Computed values

When Sc3SnN (Pm-3m) is calculated with DFT (PBEsol), the average volume per atom is 17.1 Å^3/atom.
When monoclinic LiTiOF$_3$ (P2$_1$, monoclinic) is calculated with r²SCANh, the average volume per atom is 10.7 Å^3/atom.